[r2SCAN+rVV10] InMe3 adsorbed on AlN(10-10), with one F on each top Al and one H on each top N, associative (non-dissociative) adsorption at 1.08 nm⁻²: shortest bond from adsorbate In to surface F = 2.49 Å, largest change in In-C bond length on adsorption = 0.014 Å